Crystal & System & Method & Remark & Lower-bound log₁₀ uptake-rate ratio, TiN(100)/Si$_3$N$_4$, at 350 °C & log10(r_TiN(100)/r_Si$_3$N$_4$) upper bound (350 °C) \\
\hline
bare TiN(100) versus amorphous Si3N4 with 4.3 NH2 and 4.3 NH per nm² & initial uptake of tricarbonyl(trimethylenemethane)ruthenium after the inhibitor butylamine (100 Pa; a full layer wherever it stays), precursor at 10 Pa & transition-state theory on optB88-vdW//r²SCAN+rVV10 (no better than guessing on published processes) & r2SCAN+rVV10 missed its lab check on sticking probabilities; first steps on ideal surfaces, not a film's selectivity; one patch of a glass that a learned potential made; the limits are for a further step that takes 1 s or no time; the slab has a lower form; this approach missed its lab check on selectivity; uptake on Si3N4 is rough; uptake on TiN(100) may be too low & -28.8 & -24.4 \\